compound & system & method & remark & result \\
\hline
Ruddlesden-Popper phase Ca3Hf2O7 & stress-free, space group Cmc21, the ideal Ruddlesden-Popper cell's axes a ≤ b & PBEsol on r²SCAN+rVV10 geometries & not checked against measurements & mean Born effective charge Z*aa of O -2.60 e; average Born effective charge of O along the b axis -2.60 e; mean Born effective charge Z*cc of O -2.52 e \\
BaCeO3 perovskite & stress-free, space group Pnma, pseudocubic axes a ≤ b ≤ c & PBEsol on r²SCAN+rVV10 geometries & not checked against measurements & mean Born effective charge Z*aa of O -2.73 e; average Born effective charge of O along the b axis -2.77 e; mean Born effective charge Z*cc of O -2.77 e \\
a (001) superlattice of anatase TiO2 and ZrO2 & 3 and 1 cation planes in turn, stress-free, space group C2, the ideal anatase cell's axes a ≤ b & PBEsol on r²SCAN+rVV10 geometries & not checked against measurements; its symmetry isn't settled & mean Born effective charge Z*aa of O -3.07 e; average Born effective charge of O along the b axis -3.07 e; mean Born effective charge Z*cc of O -2.73 e \\
rutile TiO2 with 1 Al for Ti and 1 F for O in 8 formula units & lowest arrangement found, (110) film clamped to the lattice of RuO2, space group Cm, the ideal rutile cell's axes a ≤ b & PBEsol on r²SCAN+rVV10 geometries & not checked against measurements & mean Born effective charge Z*aa of O -2.92 e; average Born effective charge of O along the b axis -2.92 e; mean Born effective charge Z*cc of O -3.19 e; mean Born effective charge Z*aa of F -1.63 e; average Born effective charge of F along the b axis -1.63 e; mean Born effective charge Z*cc of F -1.61 e \\
CaTiO3 perovskite & stress-free, space group Pnma, pseudocubic axes a ≤ b ≤ c & PBEsol on r²SCAN+rVV10 geometries & not checked against measurements & mean Born effective charge Z*aa of O -3.14 e; average Born effective charge of O along the b axis -3.15 e; mean Born effective charge Z*cc of O -3.15 e \\
Ce-doped anatase TiO2 (4 Ce replacing Ti per 8 f.u.) & one quasi-random cell, stress-free, space group P21, the ideal anatase cell's axes a ≤ b & PBEsol on r²SCAN+rVV10 geometries & not checked against measurements; the anatase cell is probably only metastable; the anatase cell is partly reconstructed & mean Born effective charge Z*aa of O -2.69 e; average Born effective charge of O along the b axis -2.70 e; mean Born effective charge Z*cc of O -2.79 e \\
rutile TiO2 with 2 Al for Ti and 1 O vacancy in 8 formula units & lowest arrangement found, (110) film strained 50% of the way to the lattice of MoO2, space group Cm, the ideal rutile cell's axes a ≤ b & PBEsol on r²SCAN+rVV10 geometries & not checked against measurements & mean Born effective charge Z*aa of O -2.51 e; average Born effective charge of O along the b axis -2.51 e; mean Born effective charge Z*cc of O -3.08 e \\
Zr-doped anatase TiO2 (1 Zr replacing Ti per 8 f.u.) & (001) film at +2% biaxial strain, space group P2, the ideal anatase cell's axes a ≤ b & PBEsol on r²SCAN+rVV10 geometries & not checked against measurements & mean Born effective charge Z*aa of O -3.09 e; average Born effective charge of O along the b axis -3.09 e; mean Born effective charge Z*cc of O -2.85 e \\
16-formula-unit anatase TiO2 cell containing 1 Mg_Ti and 2 F_O & lowest arrangement found, stress-free, space group C2, the ideal anatase cell's axes a ≤ b & PBEsol on r²SCAN+rVV10 geometries & not checked against measurements & mean Born effective charge Z*aa of O -3.15 e; average Born effective charge of O along the b axis -3.15 e; mean Born effective charge Z*cc of O -2.70 e; mean Born effective charge Z*aa of F -1.43 e; average Born effective charge of F along the b axis -1.43 e; mean Born effective charge Z*cc of F -1.65 e \\
SrTiO3 perovskite & (110) film clamped to the lattice of SrNbO3, space group Cc, pseudocubic axes a ≤ b & PBEsol on r²SCAN+rVV10 geometries & not checked against measurements & mean Born effective charge Z*aa of O -3.04 e; average Born effective charge of O along the b axis -3.04 e; mean Born effective charge Z*cc of O -2.82 e \\
BaSnO3 perovskite & (001) film at -1% biaxial strain, space group P4/mmm, pseudocubic axes a ≤ b & PBEsol on r²SCAN+rVV10 geometries & not checked against measurements; functionals give different space groups & mean Born effective charge Z*aa of O -2.40 e; average Born effective charge of O along the b axis -2.40 e; mean Born effective charge Z*cc of O -2.41 e \\
perovskite SrHfO3 & (001) film at +2% biaxial strain, space group Pnma, pseudocubic axes a ≤ b & PBEsol on r²SCAN+rVV10 geometries & not checked against measurements & mean Born effective charge Z*aa of O -2.73 e; average Born effective charge of O along the b axis -2.73 e; mean Born effective charge Z*cc of O -2.75 e \\
rutile TiO2/SiO2 (110) superlattice & 2 and 2 cation planes in turn, stress-free, space group Pmma, the ideal rutile cell's axes a ≤ b & PBEsol on r²SCAN+rVV10 geometries & not checked against measurements & mean Born effective charge Z*aa of O -2.44 e; average Born effective charge of O along the b axis -2.44 e; mean Born effective charge Z*cc of O -2.95 e \\
Ruddlesden-Popper phase Sr4Ti3O10 & (001) film at +2% biaxial strain, space group Aea2, the ideal Ruddlesden-Popper cell's axes a ≤ b & PBEsol on r²SCAN+rVV10 geometries & not checked against measurements & mean Born effective charge Z*aa of O -2.90 e; average Born effective charge of O along the b axis -2.90 e; mean Born effective charge Z*cc of O -2.93 e \\
Ruddlesden-Popper phase Sr2TiO4 & (001) film at -0.5% biaxial strain, space group I4/mmm, the ideal Ruddlesden-Popper cell's axes a ≤ b & PBEsol on r²SCAN+rVV10 geometries & not checked against measurements & mean Born effective charge Z*aa of O -2.96 e; average Born effective charge of O along the b axis -2.96 e; mean Born effective charge Z*cc of O -2.63 e \\
anatase TiO2 co-doped with 4 Mg and 8 Ta on Ti sites per 12 formula units & lowest arrangement found, stress-free, space group P-1, the ideal anatase cell's axes a ≤ b & PBEsol on r²SCAN+rVV10 geometries & not checked against measurements & mean Born effective charge Z*aa of O -2.50 e; average Born effective charge of O along the b axis -2.65 e; mean Born effective charge Z*cc of O -2.29 e \\
CaHfO3 perovskite & (001) film at 0% biaxial strain, space group Pnma, pseudocubic axes a ≤ b & PBEsol on r²SCAN+rVV10 geometries & not checked against measurements; functionals give different space groups & mean Born effective charge Z*aa of O -2.69 e; average Born effective charge of O along the b axis -2.64 e; mean Born effective charge Z*cc of O -2.69 e \\
Ge-doped anatase TiO2 (6 Ge replacing Ti per 8 f.u.) & one quasi-random cell, stress-free, space group C2/m, the ideal anatase cell's axes a ≤ b & PBEsol on r²SCAN+rVV10 geometries & not checked against measurements & mean Born effective charge Z*aa of O -2.31 e; average Born effective charge of O along the b axis -2.33 e; mean Born effective charge Z*cc of O -2.17 e \\
perovskite GdScO3 & (001) film at +2% biaxial strain, space group P21/m, pseudocubic axes a ≤ b & PBEsol on r²SCAN+rVV10 geometries & not checked against measurements & mean Born effective charge Z*aa of O -2.69 e; average Born effective charge of O along the b axis -2.47 e; mean Born effective charge Z*cc of O -2.74 e \\
rutile TiO2 with 4 Al for Ti and 2 O vacancies in 16 formula units & lowest arrangement found, stress-free, space group C2/m, the ideal rutile cell's axes a ≤ b & PBEsol on r²SCAN+rVV10 geometries & not checked against measurements & mean Born effective charge Z*aa of O -2.38 e; average Born effective charge of O along the b axis -2.34 e; mean Born effective charge Z*cc of O -3.00 e \\
8-formula-unit perovskite SrHfO3 cell containing 2 H in interstitial positions and 1 vacant Sr site & lowest arrangement found, stress-free, space group Pm, pseudocubic axes a ≤ b ≤ c & PBEsol on r²SCAN+rVV10 geometries & not checked against measurements & mean Born effective charge Z*aa of O -2.67 e; average Born effective charge of O along the b axis -2.69 e; mean Born effective charge Z*cc of O -2.55 e; mean Born effective charge Z*aa of H 0.42 e; average Born effective charge of H along the b axis 0.37 e; mean Born effective charge Z*cc of H 0.44 e \\
rutile TiO2 with 2 Sc for Ti and 1 O vacancy in 16 formula units & lowest arrangement found, stress-free, space group P1, the ideal rutile cell's axes a ≤ b & PBEsol on r²SCAN+rVV10 geometries & not checked against measurements; the rutile cell can't hold a distortion that may lower it & mean Born effective charge Z*aa of O -2.86 e; average Born effective charge of O along the b axis -2.86 e; mean Born effective charge Z*cc of O -3.45 e \\
rutile-structured TiO2 with Sr-for-Ti and F-for-O substitutions (1 and 2, respectively, per 8-f.u. supercell) & lowest arrangement found, stress-free, space group Imm2, the ideal rutile cell's axes a ≤ b & PBEsol on r²SCAN+rVV10 geometries & not checked against measurements & mean Born effective charge Z*aa of O -2.69 e; average Born effective charge of O along the b axis -2.69 e; mean Born effective charge Z*cc of O -2.88 e; mean Born effective charge Z*aa of F -1.23 e; average Born effective charge of F along the b axis -1.23 e; mean Born effective charge Z*cc of F -2.17 e \\
rutile TiO2 with 3 Ti replaced by Te in a supercell of 8 formula units & one quasi-random cell, stress-free, space group C2, the ideal rutile cell's axes a ≤ b & PBEsol on r²SCAN+rVV10 geometries & not checked against measurements & mean Born effective charge Z*aa of O -2.57 e; average Born effective charge of O along the b axis -2.57 e; mean Born effective charge Z*cc of O -3.62 e \\
rutile TiO2 with 2 Al for Ti and 1 O vacancy in 8 formula units & lowest arrangement found, (001) film at 0% biaxial strain, space group Cm, the ideal rutile cell's axes a ≤ b & PBEsol on r²SCAN+rVV10 geometries & not checked against measurements & mean Born effective charge Z*aa of O -2.54 e; average Born effective charge of O along the b axis -2.54 e; mean Born effective charge Z*cc of O -3.02 e \\
Al-doped rutile TiO2 with 1 Al replacing Ti and 1 interstitial H per 16 formula units & lowest arrangement found, stress-free, space group P1, the ideal rutile cell's axes a ≤ b & PBEsol on r²SCAN+rVV10 geometries & not checked against measurements; the rutile cell can't hold a distortion that may lower it & mean Born effective charge Z*aa of O -2.89 e; average Born effective charge of O along the b axis -2.96 e; mean Born effective charge Z*cc of O -3.56 e; mean Born effective charge Z*aa of H 0.73 e; average Born effective charge of H along the b axis 0.56 e; mean Born effective charge Z*cc of H 0.49 e \\
SrTiO3 perovskite containing 1 titanium vacancy and 2 oxygen vacancies per 4 formula units & lowest arrangement found, stress-free, space group P1, pseudocubic axes a ≤ b ≤ c & PBEsol on r²SCAN+rVV10 geometries & not checked against measurements & mean Born effective charge Z*aa of O -2.39 e; average Born effective charge of O along the b axis -2.50 e; mean Born effective charge Z*cc of O -2.49 e \\
PrAlO3 perovskite & stress-free, space group R-3c, pseudocubic axes a ≤ b ≤ c & PBEsol on r²SCAN+rVV10 geometries & not checked against measurements & mean Born effective charge Z*aa of O -2.41 e; average Born effective charge of O along the b axis -2.41 e; mean Born effective charge Z*cc of O -2.41 e \\
KNbO3 perovskite & (001) film at 0% biaxial strain, space group R3m, pseudocubic axes a ≤ b & PBEsol on r²SCAN+rVV10 geometries & not checked against measurements & mean Born effective charge Z*aa of O -3.05 e; average Born effective charge of O along the b axis -3.05 e; mean Born effective charge Z*cc of O -3.04 e \\
rutile TiO2 with 1 Ga for Ti and 1 interstitial Li in 8 formula units & lowest arrangement found, stress-free, space group P-1, the ideal rutile cell's axes a ≤ b & PBEsol on r²SCAN+rVV10 geometries & not checked against measurements & mean Born effective charge Z*aa of O -2.70 e; average Born effective charge of O along the b axis -2.91 e; mean Born effective charge Z*cc of O -3.42 e; mean Born effective charge Z*aa of Li 0.82 e; average Born effective charge of Li along the b axis 1.00 e; mean Born effective charge Z*cc of Li 0.94 e \\
rock-salt-structured MgO with Mg-site Be substitution (1 in 16 f.u.) & (001) film at +2% biaxial strain, space group Cm, pseudocubic axes a ≤ b & PBEsol on r²SCAN+rVV10 geometries & not checked against measurements & mean Born effective charge Z*aa of O -1.98 e; average Born effective charge of O along the b axis -1.98 e; mean Born effective charge Z*cc of O -1.96 e \\
perovskite CaTiO3 with 4 La for Ca and 4 Al for Ti in 8 formula units & one quasi-random cell, stress-free, space group P1, pseudocubic axes a ≤ b ≤ c & PBEsol on r²SCAN+rVV10 geometries & not checked against measurements & mean Born effective charge Z*aa of O -2.68 e; average Born effective charge of O along the b axis -2.69 e; mean Born effective charge Z*cc of O -2.72 e \\